Computed values

compound; symmetry; functional; formation energy [eV per atom]
orthorhombic W₂MoO₉; Cmmm, No. 65; PW91; -2.1